First-principles data

When the reconstructed clean β-Ga₂O₃(010) surface after adsorption of 10.2 HCl molecules per nm² (1.37 nm² slab cell) is calculated with r²SCAN+rVV10 (remark: a rebuilt layer, which a real surface needn't reach; from a provisional projection), the average Cl–Ga ICOHP of added Cl bonded to 1 Ga is -6.50 eV and the ⟨ICOBI⟩(Cl–Ga), added Cl, CN_Ga = 1 is 0.82.

When the GaN (0001) face bearing H₂O on one in four first-layer Ga atoms and OH on all the others, once it has adsorbed 3.8 HCl/nm² (1.05 nm² slab cell) is calculated with r²SCAN+rVV10 (remark: a rebuilt layer, which a real surface needn't reach; from a provisional projection; the polar slab has an unscreened field; the starting surface has a lower form), the average Cl–Ga ICOHP of added Cl bonded to 1 Ga is -6.87 eV and the ⟨ICOBI⟩(Cl–Ga), added Cl, CN_Ga = 1 is 0.87.